DFT results

According to rev-vdW-DF2//r2SCAN+rVV10, the etch step (*N)SiF3 + HF(g) + HF(g) → *NH + HF(g) + SiF4(g) (HF breaking the last Si-N back bond, with a second HF as the proton's relay; once the site has reacted with 2 HF) on amorphous Si3N4 with 4.3 NH2 and 4.3 NH per nm² (at a site where one Si atom starts bonded to F at 1.58, F at 1.58, F at 1.58, N at 1.67 Å, 1.16 nm² cell) (remark: not checked against measurements; its edge-sharing tetrahedra may be unusually reactive; one patch of a glass that a learned potential made; one site of one small amorphous model; the surface is metastable, as it has a lower form) has a reaction energy at infinite separation of both reactants and products of -0.16 eV, an E(adsorbed products) − E(separated reactants) of -1.06 eV and a desorption energy of the two gaseous products together of 0.91 eV.

According to HSE06 hybrid DFT, interstitial Mo in wurtzite GaN (space group P63mc) (charge +3, spin 3/2, about Cs symmetry, nucleus: N with 3 Ga at 1.95 to 1.98 Å and 1 Mo at 2.04 Å, 2.04 Å from the atom with the most spin) has a ¹⁴N HFC principal value A_ii (lowest in magnitude) of 1.54 MHz, a nitrogen-14 hyperfine interaction tensor eigenvalue with the middle absolute value of -2.54 MHz, a largest-magnitude principal value of the ¹⁴N hyperfine tensor of 3.12 MHz and a core-polarization correction to the ¹⁴N Fermi-contact hyperfine coupling of -2.82 MHz.